TiMoAs2 (space group Pmc21), +2% uniaxial strain along [001] | r2SCAN meta-GGA | volume per atom: 17 A^3/atom
Ce2Cu2Cd (space group Immm) | r2SCAN meta-GGA | DOS near E<sub>F</sub> (about ±0.2 eV): 1.442 states/eV per atom | spin polarization near E<sub>F</sub>: 53.40 % | maximum local spin moment: 0.861 μ_B